At the r2SCAN meta-GGA level, Bi substituting for V in V3Ni in Pm-3n (1 in 24) shows a density of states within about 0.4 eV of the Fermi level of 1.180 states/eV per atom. At the DFT-LDA level, a Ba atom occupying a K lattice site (site 1 of 2) in PbTa$_{2}$K$_{3}$O$_{9}$ in P-3m1, No. 164 (1 in 6) (remark: doubtful: it includes the strain energy of another functional's geometry) shows a substitution energy of -4.70 eV. According to HSE06 hybrid DFT, the MoW$_{4}$Ta$_{2}$ (010) surface in Cm, No. 8 (11.2 Å film) (remark: doubtful: it includes the strain energy of another functional's geometry) has a surface energy of 3.44 J/m2. At the r2SCAN+rVV10 level, W$_{2}$SeTe$_{3}$ in Cm, No. 8 shows a lattice constant a of 28.71 Å, a lattice constant b of 3.477 Å, a lattice constant c of 6.019 Å, a density of 9.368 g/cm³, a mean distance to the nearest neighbour of 2.628 Å and a β of the conventional cell of 101.9 °. According to HSE06 hybrid DFT, Sc5BiSe4 in Immm has a calculated band gap of 0.00 eV. According to HISS, the Pt$_{4}$Ti (001) surface in Imma, No. 74 (14.0 Å film) has a density of states within about 0.2 eV of the Fermi level of 0.486 states/eV per atom. At the HSE06+D3(BJ) level, BiScSb$_{2}$S$_{6}$ in Cm, No. 8 shows a calculated band gap of 1.31 eV. According to HSE06 hybrid DFT, the neutral Zr self-interstitial in Sn$_{2}$AlZr$_{5}$ in C2/c, No. 15 (32-atom cell) has a density of states within about 0.4 eV of the Fermi level of 0.591 states/eV per atom. According to DFT-LDA, Zr3TaTe8 in R-3m has a density of states within about 0.4 eV of the Fermi level of 0.453 states/eV per atom. At the DFT-LDA level, CrAlLa$_{6}$O$_{2}$ in Fm-3m, No. 225 shows a density of states within about 0.4 eV of the Fermi level of 0.958 states/eV per atom, a spin polarisation near the Fermi level of 0.70 % and a largest spin moment on one atom of 3.964 μB. According to HSE06 hybrid DFT, KInF3 in R-3 has a volume of 19.2 Å³/atom. At the r2SCAN+rVV10 level, the LiRbBr$_{2}$ (100) surface in Immm, No. 71 (10.7 Å film) (remark: doubtful: it includes the strain energy of another functional's geometry) shows a surface energy of 0.32 J/m2. According to rVV10, InSbSSe$_{2}$ in P3m1, No. 156 has a hole mass (harmonic mean over directions) of 0.424 m_e, a shear modulus (Hill average) of 11.49 GPa, a Young's modulus (Hill average) of 31.28 GPa, an elastic constant C11 of 71.98 GPa and an elastic constant C12 of 40.49 GPa. At the TM level, CrVGe$_{2}$O$_{8}$ in Imm2, No. 44 (remark: doubtful: it includes the strain energy of another functional's geometry) shows an energy of mixing from CrGeO4 and VGeO4 in the I41md structure of 5.755 meV/atom. According to vdW-DF-cx, an As atom occupying a Se lattice site in a sheet of BeSe (3.12% As) (remark: doubtful) has a work function of 5.60 eV. At the optB88-vdW level, a Sn atom occupying a Ta lattice site (site 1 of 2) in 4Hc-TaSe$_{2}$ in P6$_{3}$mc, No. 186 (1 in 12) (remark: doubtful: it includes the strain energy of another functional's geometry) shows a substitution energy of 3.52 eV.